Calculated properties

crystal, space group, method, result
tetragonal strontium gold fluoride SrAu2F8, I422, "r²SCAN, quasi-harmonic to first order", direction-averaged linear expansion coefficient αL(300 K) computed with the r2SCAN functional 20.4 ppm/°C; r2SCAN Grüneisen parameter γ at 300 K 0.89; r2SCAN thermal pressure coefficient at 300 K 1.88 MPa/K
rhombohedral bismuth tungsten oxide Bi6WO12, R-3, "r²SCAN+rVV10, quasi-harmonic to first order", direction-averaged linear expansion coefficient αL(300 K) computed with the r2SCAN functional 8.5 ppm/°C; average linear thermal expansion coefficient from 300 to 1000 K calculated with r2SCAN 8.8 ppm/°C; r2SCAN Grüneisen parameter γ at 300 K 0.89; r2SCAN thermal pressure coefficient at 300 K 2.03 MPa/K; linear thermal expansion coefficient along the a axis at 300 K (r2SCAN) 6.2 ppm/°C; linear thermal expansion coefficient along the b axis at 300 K (r2SCAN) 6.2 ppm/°C
tetragonal zirconium silicon sulfide, P4/nmm, "r²SCAN, quasi-harmonic to first order", direction-averaged linear expansion coefficient αL(300 K) computed with the r2SCAN functional 8.4 ppm/°C; average linear thermal expansion coefficient from 300 to 1000 K calculated with r2SCAN 9.2 ppm/°C; r2SCAN Grüneisen parameter γ at 300 K 1.54; r2SCAN thermal pressure coefficient at 300 K 3.28 MPa/K; linear thermal expansion coefficient along the a axis at 300 K (r2SCAN) 7.6 ppm/°C; linear thermal expansion coefficient along the b axis at 300 K (r2SCAN) 7.6 ppm/°C
tetragonal Zr-Re-In compound Zr2ReIn, P4/mmm, "r²SCAN, quasi-harmonic to first order", direction-averaged linear expansion coefficient αL(300 K) computed with the r2SCAN functional 8.7 ppm/°C; r2SCAN Grüneisen parameter γ at 300 K 1.69; r2SCAN thermal pressure coefficient at 300 K 3.37 MPa/K; linear thermal expansion coefficient along the a axis at 300 K (r2SCAN) 2.3 ppm/°C; linear thermal expansion coefficient along the b axis at 300 K (r2SCAN) 2.3 ppm/°C; thermal expansion coefficient along the c axis at 300 K calculated with r2SCAN 21.6 ppm/°C
cubic scandium titanium oxide Sc3TiO6, Ia-3, "r²SCAN, quasi-harmonic to first order", direction-averaged linear expansion coefficient αL(300 K) computed with the r2SCAN functional 7.4 ppm/°C; average linear thermal expansion coefficient from 300 to 1000 K calculated with r2SCAN 8.9 ppm/°C; r2SCAN Grüneisen parameter γ at 300 K 1.51; r2SCAN thermal pressure coefficient at 300 K 4.07 MPa/K
scheelite-type samarium(III) arsenate, -, "r²SCAN, quasi-harmonic to first order", direction-averaged linear expansion coefficient αL(300 K) computed with the r2SCAN functional 6.7 ppm/°C; average linear thermal expansion coefficient from 300 to 1000 K calculated with r2SCAN 7.9 ppm/°C; r2SCAN Grüneisen parameter γ at 300 K 1.22; r2SCAN thermal pressure coefficient at 300 K 3.02 MPa/K
tetragonal barium bismuth oxide Ba10Bi4O3, I4/mmm, "r²SCAN+rVV10, quasi-harmonic to first order", direction-averaged linear expansion coefficient αL(300 K) computed with the r2SCAN functional 17.0 ppm/°C; average linear thermal expansion coefficient from 300 to 1000 K calculated with r2SCAN 17.5 ppm/°C; r2SCAN Grüneisen parameter γ at 300 K 1.62; r2SCAN thermal pressure coefficient at 300 K 1.95 MPa/K
La3Se4, I-43d, "r²SCAN+rVV10, quasi-harmonic to first order", direction-averaged linear expansion coefficient αL(300 K) computed with the r2SCAN functional 15.3 ppm/°C; average linear thermal expansion coefficient from 300 to 1000 K calculated with r2SCAN 15.8 ppm/°C; r2SCAN Grüneisen parameter γ at 300 K 2.06; r2SCAN thermal pressure coefficient at 300 K 3.18 MPa/K